r2SCAN run on CuNiAl2 (space group P4/mmm) (remark: doubtful: it includes the strain energy of another functional's geometry) finished: formation energy referenced to the Pm-3m phases of NiAl and CuAl = -38.72 meV/atom